1. SrAgAl$_2$Si (Imm2, #44): PBEsol density of states within about 0.2 eV of the Fermi level 0.218 states/eV per atom, shear modulus (Hill average) 48.60 GPa, Young's modulus (Hill average) 118.7 GPa, Poisson's ratio (Hill average) 0.222, longitudinal speed of sound in a polycrystal 5.462 km/s, transverse speed of sound in a polycrystal 3.266 km/s
2. Sc$_3$Pt$_2$(10$\bar{1}$0) surface (P$\bar{3}$m1, #164), slab thickness = 7.9 Å: r2SCAN density of states within about 0.2 eV of the Fermi level 0.751 states/eV per atom